DFT results

TiS2 (C2/m); r2SCAN+D3(BJ); shortest interatomic distance involving Ti 2.172 Å
HfTiTe4 (P2/c); r2SCAN+D3(BJ); shortest interatomic distance involving Ti 2.773 Å